When the reaction C3H9OSi* + H2O → C3H10OSi + OH* at a full inhibitor layer of (dimethylamino)trimethylsilane (bound by SiMe3(NMe2) + H* → SiC3H9* + C2H7N; 2.8 per nm²) on native copper oxide modeled as Cu<sub>2</sub>O(100) with 5.6 bridging OH nm⁻² (1.43 nm² cell, gas at 10 Pa) is calculated with transition-state theory on r2SCAN+rVV10 (remark: this method missed its lab check on layers' densities and losses; no saddle was found), the log10 of the reaction probability per collision (250 °C) is -6.6. We ran transition-state theory on HSE06-D3(BJ)//r2SCAN+rVV10 on the reaction [C2H5O]* + MoO2Cl2 → Cl* + [C2H5O]MoO2Cl at a full inhibitor layer of ethanol (bound by EtOH + OH* → C2H5O* + H2O; 4.7 per nm²), less one molecule per cell, on amorphous Ta<sub>2</sub>O<sub>5</sub> surface bearing 4.7 OH groups per nm² (1.27 nm² cell, gas at 10 Pa) (remark: not checked against measurements; no saddle was found; one patch of a glass that a learned potential made; the products lie above the transition state; the slab has a lower form; with estimated vibrations) and found that its log10 of the reaction probability per collision (400 °C) is -0.3. We ran transition-state theory with Eckart tunneling on ωB97M-V//ωB97X-D3(BJ) on the gas-phase reaction Si(CH3)3(NHSi(CH3)3) + SiH3NHSiH3 → Si(CH3)3(N(SiH3)2) + Si(CH3)3(NH2) (second reactant: a molecular model of an imide bridge; surface modeled: silicon nitride) (remark: not checked against measurements) and found that its log10 of the reaction probability per collision (100 °C, high-pressure limit) is -27.3, its log10 of the reaction probability per collision (200 °C, high-pressure limit) is -23.2, its log10 of the reaction probability per collision (300 °C, high-pressure limit) is -20.5 and its log10 of the reaction probability per collision (400 °C, high-pressure limit) is -18.6. When the gas-phase abstraction Ir(EtCp)(cod) + H → Ir(cyclo[C(CHCH3)CHCHCHCH])(cod) + H2 (cod: 1,5-cyclooctadiene) is calculated with transition-state theory with Eckart tunneling on ωB97M-V//ωB97X-D3(BJ) (remark: not checked against measurements), the log10 of the reaction probability per collision (100 °C, high-pressure limit) is -4.7, the log10 of the reaction probability per collision (200 °C, high-pressure limit) is -4.2, the log10 of the reaction probability per collision (300 °C, high-pressure limit) is -3.9 and the log10 of the reaction probability per collision (400 °C, high-pressure limit) is -3.6. When the gas-phase abstraction Rh(cod)Cp + CH3 → Rh(cyclo[CH2CH2CHCHCH2CHCHCH])Cp + CH4 (cod: 1,5-cyclooctadiene) is calculated with transition-state theory with Eckart tunneling on ωB97M-V//ωB97X-D3(BJ) (remark: not checked against measurements), the log10 of the reaction probability per collision (100 °C, high-pressure limit) is -8.4, the log10 of the reaction probability per collision (200 °C, high-pressure limit) is -7.6, the log10 of the reaction probability per collision (300 °C, high-pressure limit) is -7.0 and the log10 of the reaction probability per collision (400 °C, high-pressure limit) is -6.6. When the gas-phase abstraction RhH(CO)4 + H → Rh(CO)4 + H2 is calculated with transition-state theory with Eckart tunneling on ωB97M-V//ωB97X-D3(BJ) (remark: not checked against measurements), the log10 of the reaction probability per collision (100 °C, high-pressure limit) is -2.4, the log10 of the reaction probability per collision (200 °C, high-pressure limit) is -2.3, the log10 of the reaction probability per collision (300 °C, high-pressure limit) is -2.2 and the log10 of the reaction probability per collision (400 °C, high-pressure limit) is -2.1. When the reaction C6H13S* + H2 → HexSH + H* at a full inhibitor layer of hexanethiol (bound by HexSH + OH* → C6H13S* + H2O; 4.5 per nm²) on amorphous Al<sub>2</sub>O<sub>3</sub> surface bearing 7.2 OH groups per nm² (1.11 nm² cell, gas at 10 Pa) is calculated with transition-state theory on ωB97M-V//r2SCAN+rVV10 (remark: r2SCAN+rVV10 missed its lab check on layers' densities and losses; an upper limit; one patch of a glass that a learned potential made; the slab has a lower form), the log10 of the reaction probability per collision (250 °C) is -20.8. We ran transition-state theory with Eckart tunneling on ωB97M-V//ωB97X-D3(BJ) on the gas-phase proton-transfer reaction RhCl(CO)<sub>2</sub> + H<sub>2</sub>O<sub>2</sub> → Rh(OOH)(CO)<sub>2</sub> + HCl (remark: this method missed its lab check on rates) and found that its log10 of the reaction probability per collision (100 °C, high-pressure limit) is -7.5, its log10 of the reaction probability per collision (200 °C, high-pressure limit) is -7.0, its log10 of the reaction probability per collision (300 °C, high-pressure limit) is -6.7 and its log10 of the reaction probability per collision (400 °C, high-pressure limit) is -6.5. When the abstraction reaction ZrF<sub>4</sub> + H → ZrF<sub>3</sub> + HF in the gas phase is calculated with transition-state theory with Eckart tunneling on ωB97M-V//ωB97X-D3(BJ) (remark: not checked against measurements), the log10 of the reaction probability per collision (100 °C, high-pressure limit) is -14.4, the log10 of the reaction probability per collision (200 °C, high-pressure limit) is -11.7, the log10 of the reaction probability per collision (300 °C, high-pressure limit) is -9.9 and the log10 of the reaction probability per collision (400 °C, high-pressure limit) is -8.7. We ran transition-state theory on r2SCAN+rVV10 on the reaction MoOF4 → MoF4* + O* on clean W(110) (1.13 nm² cell, gas at 10 Pa) (remark: this method missed its lab check on sticking probabilities; a higher saddle may lie on the way) and found that its log10 of the reaction probability per collision (250 °C) is 0.0. When the gas-phase abstraction reaction of HfI<sub>4</sub> with CH<sub>3</sub> to give HfI<sub>3</sub> and CH<sub>3</sub>I is calculated with transition-state theory with Eckart tunneling on ωB97M-V//ωB97X-D3(BJ) (remark: not checked against measurements; in ωB97M-V at 300 °C it's limited by the products' separation, so only an upper bound; part of the path wasn't followed, so the barrier may be higher; strong spin-orbit coupling is left out), the log10 of the reaction probability per collision (100 °C, high-pressure limit) is -13.6, the log10 of the reaction probability per collision (200 °C, high-pressure limit) is -10.5, the log10 of the reaction probability per collision (300 °C, high-pressure limit) is -8.7 and the log10 of the reaction probability per collision (400 °C, high-pressure limit) is -7.7. When the gas-phase ligand exchange Ir(acac)(CO)2 + SiH3N(CH3)2 → Ir(N(CH3)2)(CO)2 + SiH3OC(CH3)(CHC(CH3)(O)) (acac: acetylacetonate) is calculated with transition-state theory with Eckart tunneling on ωB97M-V//ωB97X-D3(BJ) (remark: not checked against measurements; a far lower saddle may exist), the log10 of the reaction probability per collision (100 °C, high-pressure limit) is -18.2, the log10 of the reaction probability per collision (200 °C, high-pressure limit) is -15.4, the log10 of the reaction probability per collision (300 °C, high-pressure limit) is -13.8 and the log10 of the reaction probability per collision (400 °C, high-pressure limit) is -12.8. We ran transition-state theory with Eckart tunneling on ωB97M-V//ωB97X-D3(BJ) on the formation of RhOCl(CO) and N<sub>2</sub> from RhCl(CO) and N<sub>2</sub>O by gas-phase O-atom transfer (remark: this method missed its lab check on rates) and found that its log10 of the reaction probability per collision (100 °C, high-pressure limit) is -16.4, its log10 of the reaction probability per collision (200 °C, high-pressure limit) is -13.6, its log10 of the reaction probability per collision (300 °C, high-pressure limit) is -11.8 and its log10 of the reaction probability per collision (400 °C, high-pressure limit) is -10.5. We ran transition-state theory with Eckart tunneling on ωB97M-V//ωB97X-D3(BJ) on the gas-phase reaction HfI4 + Si(OH)2(OSiH3)2 → Hf(OSi(OH)(OSiH3)2)I3 + HI (second reactant: a molecular model of a geminal silanol; surface modeled: silica) (remark: not checked against measurements; another of the model's groups binds in the highest saddle, which may lie too low; overstated, as the saddle lies below the reactants) and found that its log10 of the reaction probability per collision (100 °C, high-pressure limit) is -4.7, its log10 of the reaction probability per collision (200 °C, high-pressure limit) is -5.4, its log10 of the reaction probability per collision (300 °C, high-pressure limit) is -5.7 and its log10 of the reaction probability per collision (400 °C, high-pressure limit) is -6.0. We ran transition-state theory on optB88-vdW//r2SCAN+rVV10 on the reaction Mo(PhEt)2 → C16H19Mo* + H* (by C-H scission; Mo(PhEt)2 = bis(ethylbenzene)molybdenum) at a full inhibitor layer of aniline (bound by aniline → C6H6N* + ½ H2; 2.6 per nm²) on clean Mo(110) (1.54 nm² cell, gas at 10 Pa) (remark: not checked against measurements; a spectator ligand has slipped on or left its metal; a structure isn't fully relaxed; an unconfirmed saddle; the inhibitors move aside, over an unknown barrier; with estimated vibrations) and found that its log10 of the reaction probability per collision (250 °C) is -17.4. We ran transition-state theory on optB88-vdW//r2SCAN+rVV10 on the reaction [C5H7O2]* + Ru(cymene)(chd) → [C5H7O2]Ru(cymene)* + chd (Ru(cymene)(chd) = (1,3-cyclohexadiene)(p-cymene)ruthenium) at a full inhibitor layer of acetylacetone (enol) (bound by Hacac + NH2* → C5H7O2* + NH3; 3.4 per nm²), less one molecule per cell, on amorphous Si<sub>3</sub>N<sub>4</sub> surface with 4.3 NH<sub>2</sub> nm⁻² and 4.3 NH nm⁻² (1.16 nm² cell, gas at 10 Pa) (remark: not checked against measurements; from a constrained structure, not a true saddle; its edge-sharing tetrahedra may be unusually reactive; one patch of a glass that a learned potential made; the products lie above the transition state; the slab has a lower form; with estimated vibrations) and found that its log10 of the reaction probability per collision (250 °C) is -20.0. When the gas-phase reaction CoCp(CO)2 + Si(OH)4 → Co(OSi(OH)3)(CO)2 + CpH (second reactant: a molecular model of a silanol, in a model with no Si-H; surface modeled: silica) is calculated with transition-state theory with Eckart tunneling on ωB97M-V//ωB97X-D3(BJ) (remark: not checked against measurements; needs a change of spin, so may be far slower), the log10 of the reaction probability per collision (100 °C, triplet path, high-pressure limit) is -15.5, the log10 of the reaction probability per collision (200 °C, triplet path, high-pressure limit) is -13.2, the log10 of the reaction probability per collision (300 °C, triplet path, high-pressure limit) is -11.7 and the log10 of the reaction probability per collision (400 °C, triplet path, high-pressure limit) is -10.7. When the reaction [C6H13S]* + MoCl5 → Cl* + [C6H13S]MoCl4 at a full inhibitor layer of hexanethiol (bound by HexSH → C6H13S* + ½ H2; 5.6 per nm²) on clean TiN(100) (1.78 nm² cell, gas at 10 Pa) is calculated with transition-state theory on r2SCAN+rVV10 (remark: not checked against measurements; a higher saddle may lie on the way; from a constrained structure, not a true saddle; with estimated vibrations), the log10 of the reaction probability per collision (400 °C) is -16.3. When the gas-phase proton-transfer reaction Rh(CH<sub>2</sub>CHCH<sub>2</sub>)(CO)<sub>2</sub> + N<sub>2</sub>H<sub>4</sub> → Rh(NH<sub>2</sub>NH)(CO)<sub>2</sub> + CH<sub>3</sub>CHCH<sub>2</sub> is calculated with transition-state theory with Eckart tunneling on ωB97M-V//ωB97X-D3(BJ) (remark: this method missed its lab check on rates), the log10 of the reaction probability per collision (100 °C, high-pressure limit) is -16.3, the log10 of the reaction probability per collision (200 °C, high-pressure limit) is -14.0, the log10 of the reaction probability per collision (300 °C, high-pressure limit) is -12.5 and the log10 of the reaction probability per collision (400 °C, high-pressure limit) is -11.4. We ran transition-state theory with Eckart tunneling on ωB97M-V//ωB97X-D3(BJ) on the gas-phase ligand exchange Cu(dmap)2 + SiH2Cl2 → Cu(dmap)Cl + SiH2ClOCH(CH2N(CH3)2)(CH3) (dmap: 1-dimethylamino-2-propoxide) (remark: not checked against measurements; overstated, as the saddle lies below the reactants) and found that its log10 of the reaction probability per collision (100 °C, high-pressure limit) is -0.4, its log10 of the reaction probability per collision (200 °C, high-pressure limit) is -1.6, its log10 of the reaction probability per collision (300 °C, high-pressure limit) is -2.5 and its log10 of the reaction probability per collision (400 °C, high-pressure limit) is -3.1. When the gas-phase reaction HF + Si(OCH3)(OSiH3)3 → Si(OH)(OSiH3)3 + CH3F (second reactant: a molecular model of a methoxy group; surface modeled: silica) is calculated with transition-state theory with Eckart tunneling on ωB97M-V//ωB97X-D3(BJ) (remark: not checked against measurements), the log10 of the reaction probability per collision (100 °C, high-pressure limit) is -40.2, the log10 of the reaction probability per collision (200 °C, high-pressure limit) is -32.6, the log10 of the reaction probability per collision (300 °C, high-pressure limit) is -27.7 and the log10 of the reaction probability per collision (400 °C, high-pressure limit) is -24.2. When the gas-phase silylation TiCpCl3 + SiH4 → Ti(SiH3)CpCl2 + HCl is calculated with transition-state theory with Eckart tunneling on ωB97M-V//ωB97X-D3(BJ) (remark: not checked against measurements), the log10 of the reaction probability per collision (100 °C, high-pressure limit) is -31.2, the log10 of the reaction probability per collision (200 °C, high-pressure limit) is -25.6, the log10 of the reaction probability per collision (300 °C, high-pressure limit) is -21.9 and the log10 of the reaction probability per collision (400 °C, high-pressure limit) is -19.3. When the gas-phase formation of Rh(C2H5)Cl2 and Zn(C2H5)Cl from RhCl3 and Zn(C2H5)2 via ligand exchange is calculated with transition-state theory with Eckart tunneling on ωB97M-V//ωB97X-D3(BJ) (remark: not checked against measurements; a ground state's spin is unsure; overstated, as the saddle lies below the reactants; the pair may be trapped as a complex), the log10 of the reaction probability per collision (100 °C, high-pressure limit) is -1.0, the log10 of the reaction probability per collision (200 °C, high-pressure limit) is -1.9, the log10 of the reaction probability per collision (300 °C, high-pressure limit) is -2.5 and the log10 of the reaction probability per collision (400 °C, high-pressure limit) is -2.9. We ran transition-state theory with Eckart tunneling on ωB97M-V//ωB97X-D3(BJ) on the gas-phase reaction HfCpCl3 + SiF(OSiH3)3 → HfCl3F + Si(OSiH3)3(cyclo[CHCHCHCHCH]) (second reactant: a molecular model of a fluoride; surface modeled: silica) (remark: not checked against measurements) and found that its log10 of the reaction probability per collision (100 °C, high-pressure limit) is -31.4, its log10 of the reaction probability per collision (200 °C, high-pressure limit) is -26.4, its log10 of the reaction probability per collision (300 °C, high-pressure limit) is -23.1 and its log10 of the reaction probability per collision (400 °C, high-pressure limit) is -20.8.